First-principles data

Na4Pa3UN8 in R-3m by r²SCAN => volume 15.4 Å³/atom
Ag3RuBr7 in Cm by r2SCAN+rVV10 => volume 26.3 Å³/atom
SrCa14La in P4/mmm by r²SCAN => volume 43.8 Å³/atom
K3Sn2Br7 in I4/mmm by r2SCAN+rVV10 => volume 38.2 Å³/atom
CuInGaO4 in R3m by r²SCAN => volume 11.5 Å³/atom
LiAg2Br2Cl in Cmc2_1 by r2SCAN+rVV10 => volume 26.1 Å³/atom
KNa2NpO5 in Immm by r²SCAN => volume 15.5 Å³/atom
BaSrAgBi in F-43m by r2SCAN+rVV10 => volume 34.1 Å³/atom